First-principles data

HSE06 on r2SCAN geometries predicts that an O atom (of a hydroxyl; neighbours Zn at 2.15 Å (which has 3 O), In at 2.18 Å (6 O), In at 2.37 Å (5 O); H at 0.977 Å; 0.98 Å from the defect) at interstitial H (charge -1; as a hydroxyl; nearest metals Ga at 2.4 Å, In at 2.5 Å, Zn at 2.5 Å, In at 2.8 Å and In at 2.8 Å) in amorphous InGaZnO4 (cooled at 270 K/ps) (remark: such values missed their lab check; a learned potential made the glass; metals trap two of the electrons, and in HSE06 such forms are almost never as stable as charge +1; includes a lasting rearrangement of the glass; the sign means little, as η is near 1) has a quadrupole coupling C_Q of ¹⁷O of 4.40 MHz and a field-gradient asymmetry η of 0.95.
r2SCAN meta-GGA gives Si (Fd-3m) with Ga on 0.781% of the Si sites (3.9×10²⁰ cm⁻³) (periodic array of neutral dopants, at the undoped r2SCAN lattice, no spin-orbit coupling) (remark: the same calculation in HSE06 missed its lab check) an optical effective mass (undoped host with as many holes in rigid bands) of 0.343 m_e and a unscreened plasma energy (undoped host with as many holes in rigid bands) of 1.25 eV.
PBEsol on r2SCAN+rVV10 geometries gives an isolated slab with 8 metal-atom layers built from bulk P21/c HfO$_{2}$ in the (001) orientation (with 2 adsorbed H$_{2}$O per face in a 26 Å² surface unit cell) (remark: the same calculation in r2SCAN+rVV10 missed its lab check) a surface energy (mean of both faces, relative to the crystal and free H2O at 0 K) of -0.14 J/m2 and an energy change from the bare film (per H2O taken up, negative if favorable) of -1.517 eV.
harmonic transition-state theory on RPBE//rev-vdW-DF2 predicts that Cl atom transfer from adsorbed Al(CH$_{3}$)ClI to the Al-terminated Al$_{3}$Ti(110) surface, leaving Al(CH$_{3}$)I* has a log10 of the forward rate constant in s⁻¹ (200 °C) of 10.8, a log10 of the forward rate constant in s⁻¹ (300 °C) of 11.2, a log10 of the forward rate constant in s⁻¹ (400 °C) of 11.4, a log10 of the backward rate constant in s⁻¹ (300 °C, per site at unit coverages) of 12.0 and a log10 of the reaction probability per collision from the gas (300 °C) of 0.0.
harmonic transition-state theory on optB88-vdW//rev-vdW-DF2 predicts that the H-elimination step cyclo[CH(O)CHCH$_{2}$CHCHCH]* → cyclo[CCH(O)CHCH$_{2}$CHCH]* + H* on an Ir(211) slab (remark: the same calculation in rev-vdW-DF2 missed its lab check on barriers) has a log10 of the forward rate constant in s⁻¹ (200 °C) of 2.3, a log10 of the forward rate constant in s⁻¹ (300 °C) of 4.2, a log10 of the forward rate constant in s⁻¹ (400 °C) of 5.5 and a log10 of the backward rate constant in s⁻¹ (300 °C, per site at unit coverages) of 5.1.
PBEsol on r2SCAN geometries gives substitutional lithium on an tungsten site in a-WN (avg. over sites) (remark: not checked against measurements; a learned potential made the glass) a substitution energy (against bulk Li and bulk W) of -0.56 eV.
r2SCAN+rVV10 predicts that the TiN(100)-supported Co_4 cluster (bare support) (lowest-energy structure lying parallel to the surface) has a shortest Co-Co distance within the cluster of 2.31 Å, a shortest distance to a surface N atom of 1.86 Å, a net Bader charge on the cluster of -0.01 e, a net Hirshfeld spin moment on the cluster of 6.4 μB and an adhesion energy against the free cluster frozen in this shape (positive if bound) of 6.29 eV.
harmonic transition-state theory on RPBE//rev-vdW-DF2 gives the detachment of a ligand from Ru(acac)3* to form Ru(acac)2* and acac* on the (0001) facet of ruthenium (acac: acetylacetonate) (remark: an adsorbed state has a lower form, perhaps behind a barrier; DFT didn't follow the whole path; the reactant is unbound in this method, so this means little) a log10 of the forward rate constant in s⁻¹ (200 °C) of 9.3, a log10 of the forward rate constant in s⁻¹ (300 °C) of 9.9 and a log10 of the forward rate constant in s⁻¹ (400 °C) of 10.3.
rev-vdW-DF2 gives the band of the bend of OH bonded to two Hf (mixed with the Hf-O stretch of OH bonded to two Hf; the lower in wavenumber of 2 such; one mode per cell) at the reacting site after the step Hf-O-H* + HfCl4 → Hf-O-HfCl3* + HCl (earlier: HfCl4 binds at O-H and loses Cl as HCl, then H2O replaces the grafted group's Cl with OH, releasing HCl (three times)) on hydroxylated (101) face of α-cristobalite SiO$_{2}$ with 4.9 OH nm⁻² present as single silanols (slab model with a cell area of 1.6 nm²) (remark: such values missed their lab check in r2SCAN+rVV10; the product may have lower forms) a harmonic wavenumber of 458 cm-1.
r2SCAN-D4//ωB97X-D3(BJ) predicts that the electron-attachment-induced fragmentation of vapor-phase ReO$_{3}$Cl into ReO$_{3}$⁻ and neutral Cl (remark: not checked against measurements) has a thermochemical threshold energy at 0 K of 1.15 eV.
r2SCAN+rVV10 predicts that the reaction HBpin → C6H12BO2* + H* (by C-H scission; HBpin = pinacolborane) on Cu(111) (clean surface) (0.88 nm² periodic slab model) has a Bader charge of the reacting Cu atom at the transition state of 0.17 e, a Bader charge of the reacting C atom at the transition state of -0.18 e and a Bader charge of the reacting H atom at the transition state of -0.11 e.
transition-state theory on HSE06-D3(BJ)//r2SCAN+rVV10 gives the reaction Ge2H6(g) + H* → GeH3* + GeH4(g) (exchange with a surface group; the molecule's Ge atom gives one of its own H atoms to the leaving group, and takes the surface's) at a surface Ge atom next to Ge on (2×1) phase of H-covered Si(001) (2.36 nm² simulation cell) (remark: not checked against measurements) a log10 of the rate constant of crossing the barrier in s⁻¹ (from the adsorbed state, 800 °C) of 6.1 and a log10 of the rate constant of crossing the barrier in s⁻¹ (from the adsorbed state, 1000 °C) of 7.3.
r2SCAN+rVV10 predicts that t-phase (P42/nmc) ZrO$_{2}$ with Ta dopants on 12.5% and compensating vacancies on 3.12% of the cation sublattice (unstressed, disorder represented by a single Zr$_{27}$Ta$_{4}$O$_{64}$ quasirandom cell) (remark: the tetragonal cell is distorted, and is tetragonal only on average) has a mean Born effective charge of Ta of 6.37 e, a mean Born effective charge of Zr of 5.46 e and a mean Born effective charge of O of -2.70 e.
harmonic transition-state theory on rev-vdW-DF2 predicts that the reaction cyclo[C(CH3)CH2CH2CHCH]* → MeCpH* + H* on Si-terminated PtSi(011) (axes b < a < c) (MeCpH: 1-methylcyclopentadiene) (remark: this method missed its lab check on barriers) has a log10 of the forward rate constant in s⁻¹ (200 °C) of 4.6, a log10 of the forward rate constant in s⁻¹ (300 °C) of 6.3, a log10 of the forward rate constant in s⁻¹ (400 °C) of 7.4 and a log10 of the backward rate constant in s⁻¹ (300 °C, per site at unit coverages) of 2.0.
TASK gives interstitial-type O defect near the boundary of non-crystalline Al$_{2}$O$_{3}$ on non-crystalline InGa$_{3}$Zn$_{2}$O$_{8}$ (amorphous Al$_{2}$O$_{3}$ layer, 2.9 Å away from interface 2, bonded to 2 oxygen when the charge is +2 and to 3 aluminum when it is -2) (remark: one site in one model; the same calculation in HSE06 missed its lab check) a transition level above valence band of amorphous InGa3Zn2O8 (0/-2) of 1.31 eV.
r2SCAN meta-GGA gives In2O3 (Ia-3) with La on 3.12% of the In sites (9.5×10²⁰ cm⁻³) (periodic array of neutral dopants, site beside 6 O, at the undoped r2SCAN lattice, site symmetry 2, no spin-orbit coupling) (remark: the same calculation in HSE06 missed its lab check; another form is close in energy, and other methods may prefer it) a computed change in the band gap on doping (between the host-like band edges) of 0.138 eV.
r2SCAN meta-GGA predicts that Pd on Ga's site in wurtzite GaN [P63mc] (net spin 2 μB at charge -1 and 1 μB at charge -2) (remark: one charge would lose its carrier to a band) has a mass-weighted displacement ΔQ between the charge states (-1/-2) of 4.46 amu^½ Å and a largest displacement of an atom between the charge states (-1/-2) of 0.39 Å.
r2SCAN-D4//PBE0-D3(BJ) gives the gas-phase reaction Hf(OMe)3(OEt) → Hf(OMe)3 + OEt (remark: not checked against measurements) a bond dissociation enthalpy at 298 K of 459.2 kJ/mol.
PBE0-D3(BJ)//ωB97X-D3(BJ) gives the gas-phase ion-pair dissociation e⁻ + OsOF$_{3}$ → OsOF$_{2}$⁺ + F⁻ + e⁻ (remark: not checked against measurements) a thermochemical threshold energy at 0 K of 10.16 eV.
r2SCAN with semicore states predicts that an O atom (bonded to 2 In and 2 Zn at 1.92 to 2.17 Å) in amorphous In-Ga-Zn oxide (In:Ga:Zn = 4:2:3) (defect-free, quenched sample 2) (remark: such values missed their lab check; a learned potential made the glass) has a quadrupole coupling C_Q of ¹⁷O of 0.72 MHz.
DFT (PBEsol) gives the band of the antisymmetric B-Cl stretch of Cl bonded to B (one mode per cell) at the reacting site after the step BCl3(g) → BCl2* + Cl* (at the two atoms of one dimer (bare Si and bare Si)) on otherwise H-passivated Si(001)-(2×1) surface (slab model with a cell area of 2.4 nm²) (remark: not checked against measurements; the product may have lower forms; rough, from few k-points) an infrared intensity (per cell, summed over both in-plane directions) of 190 km/mol.
rev-vdW-DF2 predicts that the decomposition of adsorbed cyclo[CH$_{2}$CH$_{2}$CHCHCH] to adsorbed cyclopentadiene and adsorbed H on Rh(111) (remark: not checked against measurements) has a reaction energy (each species adsorbed separately) of -0.40 eV.
r2SCAN meta-GGA gives a Ga atom (bonded to 4 O; 3.10 Å from the defect) at an O vacancy holding one H (charge -1; as H on metal; the missing O was bonded to 2 In, 1 Ga and 1 Zn; nearest metals Ga at 2.1 Å, In at 2.1 Å, Zn at 2.4 Å, In at 2.5 Å and In at 3.6 Å) in amorphous In-Ga-Zn oxide (In:Ga:Zn = 3:2:1) (remark: such values missed their lab check; a learned potential made the glass; metals trap two of the electrons, and in HSE06 such forms are almost never as stable as charge +1; includes a lasting rearrangement of the glass) a quadrupole coupling C_Q of ⁷¹Ga of -10.4 MHz and a field-gradient asymmetry η of 0.77.
HSE06 on r2SCAN geometries predicts that an O atom (bonded to 4 Zn at 1.90 to 2.06 Å) in amorphous Ga-Zn oxide (Ga:Zn = 1:5) (defect-free, quenched sample 1) (remark: such values missed their lab check; a learned potential made the glass; the sign means little, as η is near 1) has a quadrupole coupling C_Q of ¹⁷O of 0.51 MHz.